Computed values

monoclinic copper molybdate (CuMoO₄) (space group C2/c); r²SCAN+U; shear modulus G: 31 GPa; elastic modulus: 72 GPa
trigonal Ra₂SiO₄ (space group P3̄m1); r²SCAN (remark: the crystal is unstable); negative of the reaction energy with ice: 0.23 eV per molecule